Computed values

Q: What does r2SCAN on PBEsol geometries give for Cl randomly substituted for Mo in cubic molybdenum (#229) (12.0 per 100 lattice sites) (remark: many defects may have changed form on relaxing)?
A: The density of states at the Fermi level is 0.61 states/(eV atom).

Q: What does RPBE//rev-vdW-DF2 give for WBr5 adsorbed on (112)-oriented, Si-terminated tetragonal WSi2 after prior adsorption of 7.2 H atoms/nm² (1.24 nm² cell) (remark: the same calculation in rev-vdW-DF2 missed its lab check on clean surfaces; the layer rearranges into a higher form than its reference, and a lower one may exist)?
A: The E_ads (negative if bound) is 0.19 eV and the adsorption energy difference from the bare surface (positive if weaker) is 1.94 eV.

Q: What does PW6B95-D3(BJ)//ωB97X-D3(BJ) give for the product complex of the gas-phase ligand exchange InCl3 + Al(N(CH3)2)3 → In(N(CH3)2)Cl2 + Al(N(CH3)2)2Cl (singlet) (remark: not checked against measurements)?
A: The ΔH(298 K) relative to separated reactants is -236.4 kJ/mol.

Task: estimate the r²SCAN result for a C-for-O substitution (C(O)) in β-gallium oxide (on the 4i site with 3 Ga neighbours at a mean 1.87 Å).
Answer: QTAIM charge of the C atom with the defect in the +6 charge state 2.40 e

Task: estimate the HSE06 on r2SCAN geometries result for interstitial La in amorphous MgSiO3 (mean over cells' lowest sites) (remark: not checked against measurements; a learned potential made the glass; charge or spin leaves the guest in some cells; an electronic state is unsure).
Answer: (+1/0) CTL above the VBM 5.38 eV

Q: What does r2SCAN+rVV10 on rescaled r2SCAN geometries give for a B interstitial (B(i)) in tetragonal iridium oxide (#136) (most stable site, B next to 4 O, B taken from B2H6 with release of H2) (remark: not checked against measurements)?
A: The energy of solution ΔE_sol (ZPE not included) is -0.49 eV and the solution energy with zero-point vibrational energy (ZPVE) evaluated at the r2SCAN level is -0.79 eV.

Task: estimate the TASK result for S at the O site near the interface of a-HfO2 on ML MoS2 (0.9 Å into the amorphous HfO2 from interface 2, at a site bonded to 3 Hf) (remark: one site in one model; one charge is only metastable; a nearby site is lower; a lower state of another sort isn't counted; includes a wider rearrangement of the stack; the same calculation in HSE06 missed its lab check).
Answer: energy separation from the monolayer MoS2 VBM up to the (+2/+1) transition level 2.10 eV

Task: estimate the ωB97X-D3(BJ) result for the ligand-exchange pathway from RuH3Cl + SiH4 to RuH4 + SiH3Cl in the gas phase (remark: a species has a lower, rearranged form; a species is a high-lying singlet, not what would really form).
Answer: first reactant's reacting Ru–Cl bond length 2.20 Å, MBO(Ru–Cl) for the reacting bond in the first reactant 1.07 and Hirshfeld partial charge on the Ru atom of the first reactant 0.36 e

Q: What does LAK on r2SCAN geometries give for an In atom (bonded to 4 O; 3.99 Å from the defect) at an O vacancy (charge +2; the missing O was bonded to 3 In and 1 Ga; nearest metals In at 2.3 Å, Ga at 2.4 Å, In at 2.5 Å, In at 3.2 Å and Ga at 3.5 Å) in non-crystalline In-Ga oxide of metal composition In:Ga = 2:1 (remark: such values missed their lab check, which had only other elements; a learned potential made the glass)?
A: The ¹¹⁵In NQCC (C_Q) is -205 MHz.

Task: estimate the CCSD(T)//ωB97X-D3(BJ) result for the gas-phase dissociation BMe2(CH2SiMe3) → BMe(CH2SiMe3) + CH3 (remark: not checked against measurements).
Answer: bond dissociation energy at 0 K 4.39 eV

Q: What does harmonic transition-state theory on r2SCAN+rVV10//rev-vdW-DF2 give for the reaction AlHI* → AlI* + H* on Al-terminated D023-ZrAl3(110) (remark: the same calculation in rev-vdW-DF2 missed its lab check on barriers)?
A: The log10(k_1/s⁻¹), forward step, T = 200 °C is 10.4, the log10(k_1/s⁻¹), forward step, T = 300 °C is 10.9, the log10(k_1/s⁻¹), forward step, T = 400 °C is 11.3 and the log10 of the site-normalized backward rate constant in s⁻¹ at unit coverages, 300 °C is 10.9.

Task: estimate the r²SCAN result for an In atom (with a share of the trapped electrons; neighbours O at 2.17, 2.19, 2.26, 2.29 and 2.35 Å; nearest metal In at 2.95 Å; 2.68 Å from the defect) at interstitial H (charge -1; as a hydroxyl; nearest metals Ga at 2.4 Å, Ga at 2.5 Å, Zn at 2.5 Å, In at 2.7 Å and In at 2.7 Å) in amorphous oxide with a metal composition of In:Ga:Zn = 3:2:1 (remark: not checked against measurements; a learned potential made the glass; it may ionize in a larger cell; metals trap two of the electrons, and in HSE06 such forms are almost never as stable as charge +1; without the cell's charged background, about 0.2 eV higher per unit of positive charge; with the core hole its sign may differ).
Answer: initial-state ΔBE(In 1s) vs. the In mean in the defect-free film 0.33 eV and initial-state ΔBE(In 1s) vs. the same atom without the defect 0.62 eV

Task: estimate the LAK on r2SCAN geometries result for GaP (space group F-43m) doped with 7.7×10²⁰ cm⁻³ Be occupying 3.12% of the Ga sublattice (periodic array of neutral dopants, at the undoped r2SCAN lattice, no spin-orbit coupling) (remark: not checked against measurements).
Answer: rigid-band E_V − E_F of the undoped host at the same hole density 0.208 eV and rigid-band density of states at the Fermi level of the undoped host at the same hole concentration 5.7e+21 per eV per cm³

Task: estimate the r²SCAN result for an O atom (bonded to 1 In and 3 Zn; 3.07 Å from the defect) (the lower in coupling of 2 such) at an O vacancy (charge 0; the missing O was bonded to 4 Zn; nearest metals Zn at 1.5 Å, Zn at 1.6 Å, Zn at 1.7 Å, Zn at 2.9 Å and Zn at 3.2 Å) in amorphous oxide with a metal composition of In:Ga:Zn = 5:1:6 (remark: such values missed their lab check; a learned potential made the glass).
Answer: nuclear quadrupole coupling constant C_Q of ¹⁷O -2.46 MHz and electric-field-gradient (EFG) asymmetry η 0.30

Task: estimate the ωB97M-V/SMD//B3LYP-D4 result for aqueous Si-Br bond breaking on post-halogen-etch Si (Si(SiH3)3-Br cluster) with HF as the attacking species (6 further explicit waters, etchant at 1 mol/L, associative path) (remark: this method missed its lab check; the change with temperature is unreliable; rough, as its top isn't a saddle).
Answer: Gibbs energy of activation at 80 °C taken as the largest increase from the reactants or any preceding minimum 44.0 kJ/mol and log10 of the per-bond transition state theory rate in s⁻¹ at 80 °C in 1 M etchant 6.4

Task: estimate the PBEsol (partly with r2SCAN force constants) + T-matrix and Boltzmann transport result for a Cr-for-Ga substitution (Cr(Ga)) in wurtzite gallium nitride (neutral, 3 unpaired electrons, 1e20 defects/cm³, averaged over directions) (remark: the same calculation in r2SCAN missed its lab check; leaves out scattering by the defect's spin or reorientation; from a small supercell, whose images affect the defect strongly; the force constants are rough; sensitive to a small gap between the defect's levels).
Answer: phonon thermal conductivity at 200 K 134 W m⁻¹ K⁻¹, phonon thermal conductivity at 400 K 83.9 W m⁻¹ K⁻¹ and phonon thermal conductivity at 600 K 61.2 W m⁻¹ K⁻¹

Task: estimate the HISS result for an O vacancy with added S near the interface of amorphous HfO2 on amorphous InGaZnO4 (0.8 Å into the amorphous InGaZnO4 from interface 1) (remark: one site in one model; a nearby site is lower; a lower state of another sort isn't counted; includes a wider rearrangement of the stack; a lower structure may be missing; the passivant doesn't stay bonded at the defect; an unsure charge correction; not checked against measurements).
Answer: S binding energy with E_F at the valence band edge of a-InGaZnO4 (free-atom reference, positive = bound) 12.82 eV and detachment energy of sulfur as a free atom when the Fermi level lies at midgap of amorphous InGaZnO4 5.71 eV

Q: What does HSE06-D3(BJ)//r2SCAN+rVV10 give for a neutral S atom on Ge's site in Cl-covered Ge(001)-2×1 (1.28 nm² cell) (remark: r2SCAN+rVV10 missed its lab check; includes a rearrangement of the surface)?
A: The segregation energy to the 3rd atomic layer from the 9th, between the dimer rows (negative = energetically favored) is -0.42 eV and the segregation energy to the 3rd atomic layer from the 9th, under a dimer row (negative = energetically favored) is -0.98 eV.

Task: estimate the rev-vdW-DF2 on r2SCAN+rVV10 geometries result for the reaction Al-N + H2 → Al-H + H-N of one molecule with one Al-N bond in amorphous Al3O3N (at one 1.97 Å bond picked as typical, with the attacked Al bonded to 3 O and 2 N, and the leaving N to 4 Al at angles of 88°, 98° and 124° to the bond) (remark: the same calculation in r2SCAN+rVV10 missed its lab check on reaction energies; a learned potential made the glass; other bonds change too; the search is unsure in glasses with a metal).
Answer: Δ_rE relative to the infinitely separated molecule and glass, negative if exoergic 2.12 eV

Q: What does r²SCAN give for an O atom (of a hydroxyl; neighbours In at 2.26 Å (which has 5 O), In at 2.26 Å (6 O), In at 2.30 Å (5 O); H at 1.020 Å; 1.02 Å from the defect) at interstitial H (charge +1; as a hydroxyl; nearest metals In at 2.6 Å, In at 2.6 Å, In at 2.6 Å, In at 2.8 Å and Zn at 2.8 Å) in non-crystalline In-Zn oxide of metal composition In:Zn = 5:1 (remark: not checked against measurements; a learned potential made the glass; includes a lasting rearrangement of the glass; without the cell's charged background, about 0.2 eV higher per unit of positive charge; with the core hole its sign may differ)?
A: The initial-state ΔBE(O 1s) vs. the O mean in the defect-free film is 0.43 eV and the initial-state ΔBE(O 1s) vs. the same atom without the defect is 0.76 eV.

Q: What does rev-vdW-DF2 give for TaF4 on Al-terminated Al3Ta(110) with 2.9 preadsorbed C2H5 per nm² (1.4 nm² cell)?
A: The minimum Ta-Ta bond length between adsorbate and surface is 2.60 Å, the shortest Ta–Al bond length between adsorbate and surface is 2.98 Å, the shortest F–Al bond length between adsorbate and surface is 1.97 Å and the longest Ta-F bond length in the adsorbate is 2.03 Å.

Task: estimate the r2SCAN+rVV10 result for the Pt(111)/w-Al0.67Sc0.33N(0001)/Pt(111) capacitor in short circuit (8 cation planes thick, ordered alloy with zigzag chains of the rarer cation, fcc Pt strained to fit the film, abrupt single-domain model, with Mo in place of the metal of the electrode's first plane at its top interface, polarized away from the top interface, planes counted from the interface that the polarization points away from) (remark: not checked against measurements; an electrode reconstructed).
Answer: PDOS of cation plane 1 at the Fermi level 0.035 per eV per cation, PDOS of cation plane 2 at the Fermi level 0.0035 per eV per cation, PDOS of cation plane 3 at the Fermi level 0.00047 per eV per cation, PDOS of cation plane 4 at the Fermi level 5.9e-05 per eV per cation, PDOS of cation plane 5 at the Fermi level 0.00025 per eV per cation and PDOS of cation plane 6 at the Fermi level 0.00057 per eV per cation

Q: What does rev-vdW-DF2//r2SCAN+rVV10 give for the reaction O-H* + TiCl4 → O-TiCl3* + HCl (first ligand exchange) on hydroxylated rutile SnO2(110), with 4.7 terminal OH and 4.7 bridging OH per nm² (1.29 nm² cell) (remark: not checked against measurements; sensitive to the slab's thickness)?
A: The E_ads of the unreacted molecule (negative = bound) is -0.62 eV, the reaction energy from separated reactants to separated products is -0.24 eV and the reaction energy from separated reactants to adsorbed products, before desorption is -0.33 eV.

Q: What does rev-vdW-DF2 give for an ordered monolayer of the sulfonic acid C4H10O3S (R-SO3H → RSO3* + ½ H2, R = butyl) on adsorbate-free Au(111) surface (3.92 molecules per nm², 2 per cell) (remark: this kind of calculation missed its lab check; such tilts were far too large; without the herringbone reconstruction)?
A: The average chain tilt angle with respect to the surface normal is 44.5 degrees.